[r2SCAN+rVV10] hydroxylated α-cristobalite SiO2(101) (4.9 OH/nm², single silanols), etch step (*O)3GeF + HCl(g) → (*O)2GeClF + *OH (HCl breaking the Ge-O back bond; Ge in place of the reacting Si atom), simulation box with 1.63 nm² in-plane area (remark: charges from the smooth valence density): Bader charge of the reacting O atom at the transition state = -1.43 e, Bader charge of the reacting Ge atom at the transition state = 2.55 e, Bader charge of the reacting Cl atom at the transition state = -0.62 e, Bader charge of the reacting H atom at the transition state = 0.61 e